Calculated properties

## c-silicon, Mn at an interstitial site, charge +2, spin 5/2, about Td symmetry, nucleus: Si with 4 Si at 2.35 to 2.36 Å, 4.54 Å from the atom with the most spin, mean of 12 alike
r2SCAN on HSE06 geometries results
remark: the isotropic part lacks core polarization
Fermi-contact hyperfine coupling a for silicon-29: -1.36 MHz
silicon-29 dipolar hyperfine coupling constant (A∥ − A_iso)/2: -0.23 MHz

## alpha-quartz SiO2 (P3221), C on Si's site next to interstitial H, charge 0, spin 1/2, about C1 symmetry, nucleus: Si with 4 O at 1.61 to 1.65 Å, 2.66 Å from the atom with the most spin
DFT-HSE06 results
remark: this charge is never the stable one; the isotropic part lacks core polarization
Fermi-contact hyperfine coupling a for silicon-29: -10.5 MHz
silicon-29 dipolar hyperfine coupling constant (A∥ − A_iso)/2: -1.72 MHz

## 4H-SiC (P63mc), Si on C's site, 4H polytype, charge +1, spin 1/2, on the quasi-cubic site of C, about C1 symmetry, nucleus: Si with 4 Si at 2.16 to 2.22 Å, part of the defect and with the most spin
r2SCAN on HSE06 geometries results
remark: the isotropic part lacks core polarization
Fermi-contact hyperfine coupling a for silicon-29: -26.7 MHz
silicon-29 dipolar hyperfine coupling constant (A∥ − A_iso)/2: -38.7 MHz

## beta-silicon nitride (P63/m), O replacing N, charge -2, spin 1/2, on the N site with 3 Si at a mean 1.74 Å, about C1 symmetry, nucleus: Si with 4 N at 1.71 to 1.74 Å, 5.1 Å from the atom with the most spin
DD-PBE0 on HSE06 geometries results
remark: this charge is never the stable one; the isotropic part lacks core polarization
Fermi-contact hyperfine coupling a for silicon-29: -29.2 MHz
silicon-29 dipolar hyperfine coupling constant (A∥ − A_iso)/2: -1.55 MHz